[r2SCAN+rVV10] shorted MIM structure with rhodium-terminated RhAl(001) plates and a (001)-oriented P4mm BaTiO3 insulator, 17 cation planes thick, ending in TiO2, CsCl-type RhAl strained to fit the film, abrupt single-domain model, at the interface that the polarization points toward (remark: not checked against measurements; the electrode is strained by up to 5.7%): area-normalised count of contacts from film oxygen to electrode rhodium = 12.7 per nm², minimum distance between O in the film and Rh in the electrode = 2.09 Å, mean contact distance d(O_film–Rh_electrode) = 2.09 Å, area-normalised count of contacts from film titanium to electrode rhodium = 25.4 per nm², minimum distance between Ti in the film and Rh in the electrode = 2.82 Å, mean contact distance d(Ti_film–Rh_electrode) = 2.82 Å